Simulation summary

calcium actinium bismuth oxide (Ca2AcBiO6) (R3, no. 146) was studied in r²SCAN, where its electron effective mass equals 0.72 m0.
Within r2SCAN+rVV10, C12H18O2 (P-1, no. 2) is found to have an electron effective mass of 5.30 m0.
radium mercury tantalum oxide (Ra3HgTa2O9) (P-3m1, no. 164) was studied in r²SCAN, where its electron effective mass equals 0.74 m0.
Within r²SCAN, AlAcTeO6 (P-31c, no. 163) is found to have an electron effective mass of 0.54 m0.
Within r²SCAN, potassium magnesium cadmium fluoride (K3Mg2CdF9) (P-3m1, no. 164) is found to have an electron effective mass of 0.64 m0.
Pr4K2O2Cl9 (P2_1/m, no. 11) was studied in r2SCAN+rVV10, where its electron effective mass equals 4.00 m0.
scandium gallium aluminum oxide (ScGa2AlO6) (C2/c, no. 15) was studied in r²SCAN, where its electron effective mass equals 0.41 m0.
strontium tungsten oxide (Sr3W2O9) (R-3c, no. 167) was studied in r²SCAN, where its electron effective mass equals 4.20 m0.